First-principles data

PbK2Cl6 (space group P2_1/c) was studied in DFT-r2SCAN, where its density equals 3.09 g/cm³, its energy above competing phases equals -40 meV/atom and its cohesive energy equals 2.90 eV/atom.